amorphous InGaZnO4, Ga atom (bonded to 4 O; 2.65 Å from the defect) at interstitial H (charge -1; as a hydroxyl; nearest metals Zn at 2.5 Å, Ga at 2.7 Å, Zn at 2.7 Å, In at 2.8 Å and Zn at 2.8 Å) / LAK on r²SCAN geometries (remark: such values missed their lab check; a learned potential made the glass; metals trap two of the electrons, and in HSE06 such forms are almost never as stable as charge +1; includes a lasting rearrangement of the glass) / ⁷¹Ga quadrupolar coupling constant C_Q: -14.4 MHz